Simulation summary

formula  case  method  remark  transition-state energy referenced to the vapor-phase reactant [eV]
the reaction NH3* → NH2* + H* on Rh(211) precovered with 1.7 acac per nm²  1.78 nm² cell, acac: acetylacetonate  rev-vdW-DF2  this method missed its lab check on clean surfaces' barriers; any barrier to entering the layer is left out  -0.25
the reaction (CH3)2NNH2* → N(CH3)2* + NH2* on Ru(0001) precovered with 1.3 hfac per nm²  1.59 nm² cell, hfac: hexafluoroacetylacetonate  RPBE//rev-vdW-DF2  any barrier to entering the layer is left out  -0.41
reaction Ir(C2H4)2(acac)* → Ir(CH3C(O)CC(CH3)O)(C2H4)2* + H* on Ir(211) precovered with 4.4 Al per nm²  1.82 nm² cell, acac: acetylacetonate  rev-vdW-DF2  this method missed its lab check on clean surfaces' barriers; the barrier may be far too high, as the path may not begin at the reactant's lowest pose  -3.04
reaction Ti(N(CH3)2)2Cl2* → Ti(CH3NCH2)(N(CH3)2)Cl2* + H* on Al-terminated γ-TiAl(110) precovered with 7.3 Cl per nm²  surface cell area 1.37 nm²  optB88-vdW//rev-vdW-DF2  the same calculation in rev-vdW-DF2 missed its lab check on clean surfaces' barriers; the layer has a lower arrangement that the search missed; the barrier may be too high, as the path starts above the reactants' lowest state; the surface itself rearranges; counts from the reactant's rearranged layer; the top may be too high, as its layer is in a higher form than the reactant's; the search may have missed a lower arrangement of the layer; may include a further rebuilding of the surface; the layer is metastable; the barrier may be too low, as DFT didn't follow the whole path; any barrier to entering the layer is left out  0.01
scission of SiH3N(CH3)2* into N(CH3)2* and SiH3* on Si-terminated WSi2 (112) in its tetragonal form, precovered with 9.6 CO per nm²  surface cell area 1.24 nm²  optB88-vdW//rev-vdW-DF2  the same calculation in rev-vdW-DF2 missed its lab check on clean surfaces' barriers; the layer has a lower arrangement that the search missed; the surface itself rearranges; counts from the reactant's rearranged layer; the top may be too high, as its layer is in a higher form than the reactant's; the search may have missed a lower arrangement of the layer; may include a further rebuilding of the surface; the layer is metastable  0.50
(CH3)3CNH2* → (CH3)3CNH* + H* on Mo(110) precovered with 3.6 PF3/nm²  surface cell area 1.12 nm²  RPBE//rev-vdW-DF2  any barrier to entering the layer is left out  0.85